Computed values

Ba2Ga5Ge [Cmcm, #63] | r²SCAN | interband imaginary permittivity ε″ at 0.5 eV: 38 | interband imaginary permittivity ε″ at 0.75 eV: 24 | interband imaginary permittivity ε″ at 1 eV: 23 | interband imaginary permittivity ε″ at 1.25 eV: 28 | interband imaginary permittivity ε″ at 1.5 eV: 28 | interband imaginary permittivity ε″ at 2 eV: 22